DFT results

[r²SCAN+rVV10] monoclinic yttrium indium neptunium telluride YIn3Np2Te6 (C2/m, No. 12): cell volume per atom = 34.3 Å^3/atom
[HSE] hexagonal AsAu2Ca2P (P-6m2, No. 187): calculated energy gap including spin-orbit interaction = 0.00 eV
[r²SCAN] monoclinic PdSSe2Y4 (P2/m, No. 10): absorption cross section per unit volume of a small sphere in water from 400 to 700 nm = 24 μm²/μm³, absorption cross section per unit volume of a small sphere in water from 700 to 1350 nm = 13 μm²/μm³
[r²SCAN+rVV10] monoclinic AgLa4SSe2 (P2/m, No. 10): shear modulus μ = 28.5 GPa, Young's modulus (Y) = 75.3 GPa, Poisson's ratio = 0.32, theoretical density = 6.32 g cm⁻³, K = 70.0 GPa, AU = 1.7
[r²SCAN] cation-ordered rock-salt lithium orthoniobate: Bader partial charge averaged over Li sites = 0.90 e, Bader partial charge averaged over Nb sites = 2.78 e, Bader partial charge averaged over O sites = -1.37 e
[r²SCAN+rVV10] triclinic cesium indium zirconium chloride CsIn2ZrCl8 (P-1, No. 2): magnitude of e²qQ/h at the In site = 294 MHz, highest pure quadrupole resonance frequency of indium = 48.8 MHz, main component Vzz of the EFG tensor at Zr = -2.80 ×10²¹ V/m², electric field gradient asymmetry η at the zirconium nucleus = 0.06, magnitude of e²qQ/h at the Zr site = 11.9 MHz, highest pure quadrupole resonance frequency of zirconium = 3.57 MHz
[r²SCAN] tetragonal BaFNb4O5 (P4/mmm, No. 123): shear modulus μ = 106 GPa, Young's modulus (Y) = 266 GPa, Poisson's ratio = 0.25, theoretical density = 6.89 g cm⁻³, K = 176 GPa, AU = 0.45
[r²SCAN] tetragonal titanium chromium germanide TiCrGe (I4/mmm, No. 139): perceptual lightness L* = 77, a* value = 3, colour coordinate b* = 6, chroma C* = 7
[r²SCAN] tetragonal ZrNbAl2 intermetallic (P4/mmm, No. 123): Drude plasma energy ħΩ_p = 5.59 eV, rms Fermi velocity ⟨v_F²⟩^(1/2) = 6.58 ×10⁵ m/s, ρ0λ product = 10.8 ×10⁻¹⁶ Ω m², minimum unscreened plasma frequency = 5.56 eV, largest principal plasma frequency = 5.66 eV, resistivity–mean free path product along the best axis = 9.89 ×10⁻¹⁶ Ω m²
[r²SCAN] Hf3Co2Rh (Cmmm): main component Vzz of the EFG tensor at Co = -0.48 ×10²¹ V/m², electric field gradient asymmetry η at the cobalt nucleus = 0.20, magnitude of e²qQ/h at the Co site = 4.83 MHz, highest pure quadrupole resonance frequency of cobalt = 1.03 MHz, main component Vzz of the EFG tensor at Rh = 3.36 ×10²¹ V/m², electric field gradient asymmetry η at the rhodium nucleus = 0.48
[r²SCAN] monoclinic Cu5Zn intermetallic (C2/m, No. 12): interband part of Im ε(ω) at a photon energy of 0.5 eV = 16, interband part of Im ε(ω) at a photon energy of 0.75 eV = 5.0, interband part of Im ε(ω) at a photon energy of 1 eV = 2.8, interband part of Im ε(ω) at a photon energy of 1.25 eV = 1.9, interband part of Im ε(ω) at a photon energy of 1.5 eV = 1.4, interband part of Im ε(ω) at a photon energy of 2 eV = 3.2
[r²SCAN] orthorhombic WMo intermetallic (Cmmm, No. 65): calculated band-gap energy = 0.00 eV
[r²SCAN] alpha-CeAl3 (P63/mmc): heat of formation = -0.45 eV per atom
[r²SCAN+U] triclinic gallium titanium fluoride GaTiF6 (P-1, No. 2): net magnetization = 0.12 T
[r²SCAN+rVV10] monoclinic lithium mercury chloride Li4HgCl6 (Cm, No. 8): mean Li Bader volume = 3.7 Å^3, mean Hg Bader volume = 18.7 Å^3, mean Cl Bader volume = 29.8 Å^3
[r²SCAN] La5YIn4 (P4/mmm): shear modulus μ = 20.8 GPa, Young's modulus (Y) = 54.2 GPa, Poisson's ratio = 0.30, theoretical density = 6.38 g cm⁻³, K = 45.7 GPa, AU = 3.1